Task: estimate the rev-vdW-DF2//r2SCAN+rVV10 result for a neutral Ge atom on Ga's site in H:GaP(001)-2×2 (one H on each dimer, 1.18 nm² cell) (remark: r2SCAN+rVV10 missed its lab check).
Answer: segregation energy from the tenth atomic layer to the second atomic layer (negative if favourable) -0.39 eV, segregation energy from the tenth atomic layer to the fourth atomic layer (negative if favourable) -0.13 eV, segregation energy from the tenth atomic layer to the sixth atomic layer (negative if favourable) -0.04 eV and segregation energy from the tenth atomic layer to the eighth atomic layer (negative if favourable) -0.06 eV